Simulation summary

HSE06 at r2SCAN's lattice predicts that Sb on Si's site next to interstitial C in diamond cubic Si (space group Fd-3m) (charge +1, Cs symmetry, local vibrational mode: the 2nd highest of 3, mainly a stretch of Si-C) has a harmonic wavenumber (64-site cell, one k-point) of 966 cm-1. r2SCAN+rVV10 predicts that the band of the antisymmetric N-H stretch of weakly hydrogen-bonded NH2 bonded to Si (7 modes per cell) at the reacting site before the step N-H* + HfCl4 → N-HfCl3* + HCl on SiO$_{2}$(101) (α-cristobalite, 4.9 NH$_{2}$/nm²) (cell area 1.6 nm²) (remark: such values missed their lab check in r2SCAN+rVV10; one of several forms of this termination) has a harmonic wavenumber (intensity-weighted mean) of 3591 cm-1 and a harmonic wavenumber with D in place of H of 2641 cm-1.